Calculated properties

La2Sb3Te in P-4m2 / r2SCAN+rVV10 / net magnetic moment 0.00 μB/atom
NiCs2F6 in No. 225 / r²SCAN / net magnetic moment 0.00 μB/atom